DFT results

crystal  case  method  remark  ¹¹⁵In NMR quadrupolar coupling parameter C_Q [MHz]  EFG asymmetry parameter η
low-density amorphous structure of InGaZnO4 at 5.24 grams per cubic centimetre  In atom (neighbours O at 2.11, 2.13, 2.19, 2.41 and 2.41 Å; H at 1.92 Å; nearest metal Ga at 2.97 Å; 1.92 Å from the defect) at an O vacancy holding two H (charge 0; as two H on metals; the missing O was bonded to 2 In and 2 Zn; nearest metals Zn at 2.1 Å, In at 2.2 Å, Zn at 2.6 Å, In at 3.2 Å and Ga at 3.4 Å)  HSE06 on r2SCAN geometries  such values missed their lab check, which had only other elements; a learned potential made the glass; includes a lasting rearrangement of the glass; the sign means little, as η is near 1  228  0.96